Within r²SCAN+rVV10, a Ge dangling bond (backed by three Si) near the interface of SiO2 on relaxed Si0.75Ge0.25(001) (0.5 Å into the Si0.75Ge0.25 from interface 2, total charge 0, reaction: Ge• + HF → Ge-F + H) (remark: one path at one site in one model; the released atom ends up bonded, not free; the products have a lower arrangement; not checked against measurements) is found to have a final-state energy relative to the isolated neutral dangling bond and gas-phase HF of -0.32 eV.